Calculated properties

Formula & System & Theory & Remark & Energy of the conduction valley at 0.25 of the way from K to H relative to the band edge (undoped host) [eV] & Change on doping in the energy of the conduction valley at 0.25 of the way from K to H relative to the band edge [eV] & Depth of the valence valley at K below the valence band edge (undoped host) [eV] \\
\hline
2H-phase MoSe₂ (P63/mmc) with 12.5% substitution of V for Mo (dopant density 2.0×10²¹ cm⁻³) & bulk layered host at its undoped r2SCAN+rVV10 lattice constants, regularly spaced neutral dopants, without spin-orbit effects & HSE06 on r2SCAN+rVV10 geometries & not checked against measurements; its carriers are neither clearly free nor bound & 0.171 & -0.080 & 0.274 \\
MoSe₂ (2H polytype, P63/mmc) containing 5.0×10²⁰ N atoms per cm³ on 1.56% of its Se lattice sites & bulk layered host at its undoped r2SCAN+rVV10 lattice constants, regularly spaced neutral dopants, without spin-orbit effects & r2SCAN on r2SCAN+rVV10 geometries & not checked against measurements; its carriers are neither clearly free nor bound & 0.179 & -0.084 & 0.322 \\